Calculated properties

| Crystal | Symmetry | Case | Functional | On-site force constant of K (softest direction) [eV/Å²] | On-site force constant of K (intermediate direction) [eV/Å²] | On-site force constant of K (stiffest direction) [eV/Å²] |
|---|---|---|---|---|---|---|
| zinc-blende indium phosphide | F-43m | K on the In site, q = -2, K displaced from the lattice site after relaxation | HSE06 | 3.0 | 3.0 | 5.9 |